Simulation summary

## MgRhIrGa (F-43m, #216)
DFT-r2SCAN results
unscreened plasma frequency: 6.61 eV
r.m.s. Fermi speed: 9.74 ×10⁵ m/s
product of electrical resistivity ρ and carrier mean free path λ: 11.0 ×10⁻¹⁶ Ω m²

## YMgRhAu (F-43m, #216)
DFT-r2SCAN results
unscreened plasma frequency: 6.50 eV
r.m.s. Fermi speed: 7.31 ×10⁵ m/s
product of electrical resistivity ρ and carrier mean free path λ: 9.06 ×10⁻¹⁶ Ω m²

## TaMn2Fe5 (I4/mmm, #139)
DFT-r2SCAN results
unscreened plasma frequency: 3.12 eV
r.m.s. Fermi speed: 2.74 ×10⁵ m/s
product of electrical resistivity ρ and carrier mean free path λ: 15.6 ×10⁻¹⁶ Ω m²
smallest principal plasma frequency: 1.62 eV
largest intraband plasma frequency: 3.64 eV
resistivity scaling figure of merit ρλ for the best axis: 11.8 ×10⁻¹⁶ Ω m²

## NiPdSb (P4/nmm, #129)
DFT-r2SCAN results
unscreened plasma frequency: 5.55 eV
r.m.s. Fermi speed: 5.42 ×10⁵ m/s
product of electrical resistivity ρ and carrier mean free path λ: 9.38 ×10⁻¹⁶ Ω m²
smallest principal plasma frequency: 4.09 eV
largest intraband plasma frequency: 6.15 eV
resistivity scaling figure of merit ρλ for the best axis: 8.02 ×10⁻¹⁶ Ω m²

## Nb6VSn (Cmmm, #65)
DFT-r2SCAN results
unscreened plasma frequency: 3.30 eV
r.m.s. Fermi speed: 3.04 ×10⁵ m/s
product of electrical resistivity ρ and carrier mean free path λ: 15.2 ×10⁻¹⁶ Ω m²
smallest principal plasma frequency: 2.89 eV
largest intraband plasma frequency: 3.95 eV
resistivity scaling figure of merit ρλ for the best axis: 11.1 ×10⁻¹⁶ Ω m²

## TbRhZn (Pnma, #62)
DFT-r2SCAN results
unscreened plasma frequency: 3.94 eV
r.m.s. Fermi speed: 4.96 ×10⁵ m/s
product of electrical resistivity ρ and carrier mean free path λ: 16.9 ×10⁻¹⁶ Ω m²
smallest principal plasma frequency: 2.98 eV
largest intraband plasma frequency: 4.57 eV
resistivity scaling figure of merit ρλ for the best axis: 12.1 ×10⁻¹⁶ Ω m²

## Ca2Pt4CuSn3 (P-4m2)
DFT-r2SCAN results
unscreened plasma frequency: 3.99 eV
r.m.s. Fermi speed: 4.94 ×10⁵ m/s
product of electrical resistivity ρ and carrier mean free path λ: 16.9 ×10⁻¹⁶ Ω m²
smallest principal plasma frequency: 3.44 eV
largest intraband plasma frequency: 4.24 eV
resistivity scaling figure of merit ρλ for the best axis: 14.4 ×10⁻¹⁶ Ω m²

## Tb3NiSi2 (Pnma)
DFT-r2SCAN results
unscreened plasma frequency: 1.39 eV
r.m.s. Fermi speed: 2.07 ×10⁵ m/s
product of electrical resistivity ρ and carrier mean free path λ: 57.6 ×10⁻¹⁶ Ω m²
smallest principal plasma frequency: 1.16 eV
largest intraband plasma frequency: 1.73 eV
resistivity scaling figure of merit ρλ for the best axis: 37.7 ×10⁻¹⁶ Ω m²

## L12 NbRh3
DFT-r2SCAN results
unscreened plasma frequency: 5.84 eV
r.m.s. Fermi speed: 6.15 ×10⁵ m/s
product of electrical resistivity ρ and carrier mean free path λ: 9.43 ×10⁻¹⁶ Ω m²

## WMo3Fe8 (P3m1)
DFT-r2SCAN results
unscreened plasma frequency: 2.91 eV
r.m.s. Fermi speed: 2.48 ×10⁵ m/s
product of electrical resistivity ρ and carrier mean free path λ: 15.4 ×10⁻¹⁶ Ω m²
smallest principal plasma frequency: 2.84 eV
largest intraband plasma frequency: 2.94 eV
resistivity scaling figure of merit ρλ for the best axis: 15.2 ×10⁻¹⁶ Ω m²

## SrMg11Ag (C2/m)
DFT-r2SCAN results
unscreened plasma frequency: 4.83 eV
r.m.s. Fermi speed: 6.73 ×10⁵ m/s
product of electrical resistivity ρ and carrier mean free path λ: 15.4 ×10⁻¹⁶ Ω m²
smallest principal plasma frequency: 4.59 eV
largest intraband plasma frequency: 5.27 eV
resistivity scaling figure of merit ρλ for the best axis: 13.9 ×10⁻¹⁶ Ω m²

## Ra2Eu(BO3)2 (C2/m, #12)
DFT-r2SCAN results
unscreened plasma frequency: 0.34 eV
r.m.s. Fermi speed: 1.50 ×10⁵ m/s
smallest principal plasma frequency: 0.30 eV
largest intraband plasma frequency: 0.38 eV
spin polarization of the current: 96 %

## V3Al (P4/mmm)
DFT-r2SCAN results
unscreened plasma frequency: 2.54 eV
r.m.s. Fermi speed: 2.89 ×10⁵ m/s
product of electrical resistivity ρ and carrier mean free path λ: 23.7 ×10⁻¹⁶ Ω m²
smallest principal plasma frequency: 2.32 eV
largest intraband plasma frequency: 2.94 eV
resistivity scaling figure of merit ρλ for the best axis: 16.6 ×10⁻¹⁶ Ω m²

## MnCo5Pt6 (P2/m, #10)
DFT-r2SCAN results
unscreened plasma frequency: 5.36 eV
r.m.s. Fermi speed: 4.99 ×10⁵ m/s
product of electrical resistivity ρ and carrier mean free path λ: 11.2 ×10⁻¹⁶ Ω m²
smallest principal plasma frequency: 4.88 eV
largest intraband plasma frequency: 5.65 eV
resistivity scaling figure of merit ρλ for the best axis: 9.62 ×10⁻¹⁶ Ω m²

## Eu5Si3 (I4/mcm, #140)
DFT-r2SCAN results
unscreened plasma frequency: 1.36 eV
r.m.s. Fermi speed: 1.51 ×10⁵ m/s
product of electrical resistivity ρ and carrier mean free path λ: 53.3 ×10⁻¹⁶ Ω m²
smallest principal plasma frequency: 0.73 eV
largest intraband plasma frequency: 1.58 eV
resistivity scaling figure of merit ρλ for the best axis: 41.7 ×10⁻¹⁶ Ω m²

## ZnInGa2 (P4/mmm)
DFT-r2SCAN results
unscreened plasma frequency: 9.93 eV
r.m.s. Fermi speed: 14.9 ×10⁵ m/s
product of electrical resistivity ρ and carrier mean free path λ: 7.75 ×10⁻¹⁶ Ω m²
smallest principal plasma frequency: 9.35 eV
largest intraband plasma frequency: 10.21 eV
resistivity scaling figure of merit ρλ for the best axis: 7.46 ×10⁻¹⁶ Ω m²